{"compound": "tetragonal actinium oxide iodide (AcOI)", "space_group": "P4/nmm", "system": "(001) surface", "method": "r²SCAN+rVV10", "ionisation energy [eV]": 6.84}
{"compound": "surface composed of H–Si–Si(O)(O)–OH dimers", "method": "VASP (PBE, half hole)", "O 1s BE shift [eV]": 0.84, "2p core-level shift (CLS) of the left silicon atom [eV]": 0.46, "Si 2p binding energy shift of the right atom [eV]": 2.96}
{"compound": "B3 beryllium monosulfide", "method": "DFT-HSE06", "mean atomic volume [Å^3/atom]": 14.3}
{"compound": "hexagonal PdScSm", "space_group": "P-62m", "method": "DFT-r2SCAN", "ρ_calc [g/cm3]": 7.06, "decomposition energy (negative if stable) [meV/atom]": 35, "density of states at the Fermi energy [per eV per atom]": 0.99}
{"compound": "B4AsP3", "space_group": "P-43m", "method": "DFT-HSE06", "calculated E_g^dir [eV]": 1.91}
{"compound": "orthorhombic SmCaSi2", "space_group": "Pmmn", "method": "DFT-r2SCAN", "remark": "4f moments left out", "magnetic moment per atom [μ_B/atom]": 0.00}
{"compound": "tetragonal Ti2CaO4Cl2", "space_group": "I4/mmm", "method": "DFT-HSE06", "calculated band gap [eV]": 2.88}
{"compound": "hexagonal ZnBaGe", "space_group": "P-6m2", "system": "no spin", "method": "DFT-PBE", "calculated band gap [eV]": 0.00}
{"compound": "CdAs2O6", "space_group": "P-31m", "method": "r²SCAN+rVV10", "largest principal effective mass of holes [m₀]": 1.79, "splitting between the top two valence bands at the VBM [eV]": 0.18, "minimum interband spacing to the next-higher band over near-edge electron states [eV]": 2.86, "minimum splitting between the top two valence bands near the VBM [eV]": 0.00, "abs(E_c↑ − E_c↓) [eV]": 0.00, "absolute VBM offset between spin channels [eV]": 0.00}
{"compound": "Nb3TeCl7", "space_group": "P3m1", "method": "r²SCAN+rVV10", "ρ_calc [g/cm3]": 3.98, "decomposition energy (negative if stable) [meV/atom]": 14, "cohesive energy of the solid [eV atom⁻¹]": 4.44}
{"compound": "tetragonal Pd6EuLa", "space_group": "P4/mmm", "method": "the free ion's multiplets", "effective magnetic moment of the free f ion at 300 K [μ_B]": 3.1}
{"compound": "Y3Cu4Si4", "space_group": "Immm", "method": "DFT-r2SCAN", "ΔH_f [eV atom⁻¹]": -0.68}